Computed values

r²SCAN predicts that TmBi2O4Br (P4/mmm) has an electronic DOS in a window of about ±0.2 eV centered on the Fermi energy of 0.650 states/eV per atom, a DOS spin polarization near E_F of -100 % and a largest on-site spin moment of 1.864 μB.
WC predicts that PoO2 (Fm-3m) (+1% biaxial strain in the (001) plane) has a calculated min. direct gap of 2.677 eV.